Within AM05, In$_{6}$Ga$_{2}$P$_{6}$AsSb (space group Cm) is found to have a mixing energy relative to In$_{8}$P$_{6}$AsSb and Ga$_{8}$P$_{6}$AsSb in the Cm structure of 6.416 meV per atom.